r2SCAN+U predicts that YCoW2O8 (space group P-1) has a theoretical density of 7.64 g/cc and a decomposition energy (negative if stable) of 8 meV atom⁻¹.

r2SCAN meta-GGA predicts that a (010) slab of orthorhombic rubidium manganate (space group Pnma, orthorhombic) has a γ_surf of 0.3 J m-2.